At the r2SCAN meta-GGA level, Be11Ce2Fe6 in R-3m shows a net magnetization of 0.00 Bohr magnetons per atom.
According to r²SCAN+rVV10, MnS2 in Pnnm has a net magnetization of 1.00 Bohr magnetons per atom.